First-principles data

| compound | space group | case | method | remark | formation energy [eV] |
|---|---|---|---|---|---|
| BaSrRu2O6 | Imm2 | neutral O vacancy (site 1 of 3), 30-atom cell, from the pure elements | DFT-PBE | - | 3.33 |
| ilmenite NaSbO3 | R-3 | neutral Na vacancy, 40-atom cell, from the pure elements | SCAN | doubtful: it includes the strain energy of another functional's geometry | 5.90 |
| 6R-calcium digermanide | - | neutral Ca self-interstitial, 24-atom simulation cell, Ca-rich chemical potentials | PBE+D3 | doubtful: it includes the strain energy of another functional's geometry | 1.82 |
| HfSnO4 | Cmmm | neutral O vacancy defect (next to 2 Hf and 1 Sn), 24-atom cell, chemical potentials of the pure elements | MACE-MPA-0+D3(BJ) (machine-learned potential) | - | 5.19 |
| AlB2-type yttrium diboride | P6/mmm | neutral B vacancy defect, (0001) biaxial strain ε = -1%, 36-atom cell, Y-rich limit | DFT-r2SCAN | doubtful: it includes the strain energy of another functional's geometry | 1.63 |
| YAlO3 (yttrium orthoaluminate) | R32 | neutral Y self-interstitial, 40-atom cell, chemical potentials of the pure elements | DFT-PBE | - | 3.16 |
| Ti2HgC2 | P4mm | neutral C on the Hg site, 40-atom cell, chemical potentials of the pure elements | DFT-PBEsol | doubtful: it includes the strain energy of another functional's geometry | 3.92 |
| Nb6BC3 | C2 | neutral Nb vacancy defect (site 4 of 4), 30-atom cell, chemical potentials of the pure elements | r²SCAN+D3(BJ) | - | 3.44 |
| HfZrC2 | P4/mmm | neutral Zr on the Hf site, 32-atom cell, chemical potentials of the pure elements | MACE-MPA-0 (machine-learned potential) | - | 0.29 |
| Y2TaNbO8 | C2 | neutral O vacancy defect (site 4 of 4), 24-atom cell, chemical potentials of the pure elements | RPBE | doubtful: it includes the strain energy of another functional's geometry | 5.77 |
| Sb2STe2 | P3m1 | neutral Te vacancy defect (site 2 of 6), 45-atom cell, chemical potentials of the pure elements | DFT-r2SCAN | doubtful: it includes the strain energy of another functional's geometry | 1.18 |
| Cd2ZnS2Se | I-4m2 | neutral Cd vacancy defect, 30-atom cell, chemical potentials of the pure elements | MS2 | doubtful: it includes the strain energy of another functional's geometry | 3.04 |
| ZrAgCu4 | F-43m | neutral Cu on the Zr site, 24-atom cell, chemical potentials of the pure elements | DFT-PBEsol | - | 2.16 |
| Zn2SeTe | R3m | neutral Zn vacancy defect (next to 1 Se and 3 Te), 28-atom cell, chemical potentials of the pure elements | DFT-PBEsol | - | 2.04 |
| Mg3Zn3Se5O | R3 | neutral Se vacancy defect (site 2 of 3), 24-atom cell, chemical potentials of the pure elements | DFT-r2SCAN | doubtful: it includes the strain energy of another functional's geometry | 3.57 |
| Ti4CdAlC2 | P-6m2 | neutral Cd vacancy, 32-atom cell, from the pure elements | DFT-PBEsol | - | 1.84 |
| ZrTiN2 | Pmmn | neutral Ti vacancy defect, 32-atom cell, chemical potentials of the pure elements | DFT-PBE | - | 3.20 |
| TiSnSe4 | P-3m1 | neutral Ti interstitial, 24-atom cell, from the pure elements | DFT (LDA) | doubtful: it includes the strain energy of another functional's geometry | -2.01 |
| Cd7S5Se2 | R3m | neutral Cd self-interstitial, 42-atom cell, chemical potentials of the pure elements | DFT (LDA) | doubtful: it includes the strain energy of another functional's geometry | 1.56 |
| Li3BS3 | Pnma | neutral Li vacancy (site 2 of 2), 28-atom cell, from the pure elements | r²SCAN+D3(BJ) | doubtful: it includes the strain energy of another functional's geometry | 3.78 |
| Sn2GeSi | P-4m2 | neutral Sn on the Ge site, in-plane strain: +0.5% biaxial, plane: (001), cell size: 32 atoms, μ_i = μ_i(pure element) | SevenNet-0 (machine-learned potential) | - | 0.20 |
| WMoSe2S2 | P-6m2 | neutral Se on the W site, 24-atom cell, chemical potentials of the pure elements | DFT (LDA) | doubtful: it includes the strain energy of another functional's geometry | 5.41 |
| HfZr2Nb3N6 | Pm | neutral Hf-on-Nb antisite (site 1 of 3), 24-atom cell, from the pure elements | DFT-PBEsol | - | -1.21 |
| TiMoN2 | P-6m2 | neutral Mo vacancy defect, 36-atom cell, chemical potentials of the pure elements | PET-OMat-S (machine-learned potential) | - | 1.87 |
| MoSi2-type Hf2Cu | I4/mmm | neutral O interstitial, 27-atom cell, Hf-rich | DFT-PBEsol | - | -4.42 |
| kochkarite (PbBi4Te7) | P-3m1 | neutral Pb-on-Bi antisite (site 1 of 2), 36-atom cell, from the pure elements | MACE-MPA-0 (machine-learned potential) | doubtful: it includes the strain energy of another functional's geometry | -0.16 |
| TaNb5N6 | Pmm2 | neutral N vacancy defect (site 3 of 4), 24-atom cell, chemical potentials of the pure elements | DFT-PBE | - | 4.46 |
| AlSb (aluminum antimonide) | - | neutral Sb vacancy defect, 32-atom simulation cell, Al-rich chemical potentials | r²SCAN+D4 | doubtful: it includes the strain energy of another functional's geometry | 3.98 |
| ZrTi2N3 | P2/m | neutral N vacancy defect (site 1 of 4), 24-atom cell, chemical potentials of the pure elements | DFT (LDA) | doubtful: it includes the strain energy of another functional's geometry | 3.70 |
| RhCuAl4 | I422 | neutral Al on the Cu site, 24-atom cell, chemical potentials of the pure elements | DFT-r2SCAN | doubtful: it includes the strain energy of another functional's geometry | 0.43 |
| ZrTa3C4 | P2_1/m | neutral C vacancy defect (next to 3 Ta and 3 Zr), 32-atom cell, chemical potentials of the pure elements | MACE-MPA-0 (machine-learned potential) | - | 0.87 |
| nickeline (nickel arsenide) | - | neutral Ni vacancy defect, 32-atom simulation cell, Ni-rich chemical potentials | SevenNet-l3i5 (machine-learned potential) | - | 0.69 |